Computed values

[rev-vdW-DF2] Sc2GeSe4 [R3m], neutral Ge-on-Se antisite (site 2 of 4), 28-atom cell: calculated energy gap between occupied and unoccupied states = 0.000 eV
[DFT-HSE06] Ca2YAgSe4 [P2/m], neutral Ag-on-Ca antisite (site 1 of 2), 32-atom cell: calculated energy gap between occupied and unoccupied states = 0.000 eV
[DD-r²SCANH] Ca4Al6O13 [I-43m], Pb substituting for Al, 1 in 12: calculated energy gap between occupied and unoccupied states = 3.374 eV, total spin moment ms of the cell = 1 Bohr magnetons, largest local spin magnetic moment μ_spin = 0.193 Bohr magnetons
[HLE16] MgCo2V2O8 [C2/m], Ge substituting for V, 1 in 4: calculated energy gap between occupied and unoccupied states = 0.000 eV
[DFT-HSE06] HfSn3O8 [P2], neutral Cu in an interstitial position (Cu_i), 24 atoms per supercell: calculated energy gap between occupied and unoccupied states = 0.000 eV
[HISS] tetragonal SrTiO3 [I4/mcm], As substituting for O (6-fold site), 1 in 24: calculated energy gap between occupied and unoccupied states = 0.000 eV, total spin moment ms of the cell = 1 Bohr magnetons, largest local spin magnetic moment μ_spin = 0.455 Bohr magnetons
[DFT-HSE06] Ga3AlSb4 [Pm], neutral Sb vacancy (site 2 of 4), 32-atom cell: calculated energy gap between occupied and unoccupied states = 0.000 eV
[SOGGA] TaNbP2 [Pc], S substituting for P (next to 4 Nb and 2 Ta), 6.25% S: calculated energy gap between occupied and unoccupied states = 0.000 eV
[DFT-HSE06] Pt7SbS8 [P1], distant dopant pair: calculated energy gap between occupied and unoccupied states = 0.000 eV
[DFT-r2SCAN] BeCdSn2As4 [I-4], Bi on the Sn site (BiSn) (site 2 of 2), sublattice concentration 1/8: calculated energy gap between occupied and unoccupied states = 0.000 eV
[PBEsol0] magnesium boron nitride [P4/mmm], neutral native B interstitial (B_i), 56 atoms per supercell: calculated energy gap between occupied and unoccupied states = 1.625 eV, total spin moment ms of the cell = 1 Bohr magnetons, largest local spin magnetic moment μ_spin = 0.065 Bohr magnetons
[DFT-PBEsol] open-framework silicon (Si24), substitutional Be dopant (BeSi) (site 2 of 3), 4.17% Be substitution: calculated energy gap between occupied and unoccupied states = 0.000 eV